MgIn2GeO6 [P-6m2, #187], at a pressure of 6 GPa by HSE06@PBE -> computed minimum vertical band gap 2.080 eV
Ge3Si3N8 [R3], +3% shear strain between [0001] and [11-20] by PBEsol -> mean NN distance 1.765 Å, minimum distance from Si to its nearest neighbors 1.729 Å, longest Si–neighbour distance in the first coordination sphere 1.789 Å